Simulation summary

With PBEsol+D3(BJ), we obtain for Mg5SSeTe3 in R3m a calculated direct gap Eg,dir of 1.625 eV.

With r²SCAN0, we obtain for Rb4AuCl3 in Cmmm (lattice fixed to that of Rb4AuBr3) a calculated direct gap Eg,dir of 4.891 eV.